The reaction O-H* + Ru(EtCp)(NC4H4) → O-Ru(EtCp)* + pyrrole (Ru(EtCp)(NC4H4) = (ethylcyclopentadienyl)(pyrrolyl)ruthenium) on methylated a-SiO2 (SiOCH model) with 2.8 Si-CH3 and 1.4 OH per nm² (surface cell area 1.45 nm², p = 10 Pa) was studied in transition-state theory on ωB97M-V//r2SCAN+rVV10 (remark: not checked against measurements; one patch of a glass that a learned potential made; the slab may have a lower form), where its Arrhenius activation energy for product desorption into the gas phase at 250 °C equals 1.12 eV and its log10 of the desorption rate constant of the gaseous product in s⁻¹ at 250 °C equals 6.6.